r2SCAN+rVV10 gives a free-standing (101) film of 8 cation layers cut from polar orthorhombic (Pca21) Hf0.5Zr0.5O2 (polar axis c, Hf and Zr in alternate planes, with 3 × (O added as a peroxide) on each face per 37 Å² cell) (remark: not checked against measurements) a layer-averaged cation Bader charge (cation layer 7, numbered from the positive face of the polarisation) of 2.65 e and a layer-averaged cation Bader charge (cation layer 8, numbered from the positive face of the polarisation) of 2.63 e.